bilayer of a-Al2O3 on top of a-InGaZnO4, added In atom (bonded to 5 O at 2.01 to 2.13 Å; 5.1 Å into the amorphous Al2O3 from the interface) at In on Al's site (charge 0; 5.1 Å into the amorphous Al2O3 from the interface) in a stack by r²SCAN ΔSCF on HSE06 geometries (remark: atoms' shifts narrowly missed their lab check; one small model of the interface) -> difference of the In 3d binding energy from that of gaseous InCl3 (the solid's counted on a scale that puts the mean O 1s line of the amorphous Al2O3 at 531 eV, and the gas's from the vacuum level) -8.92 eV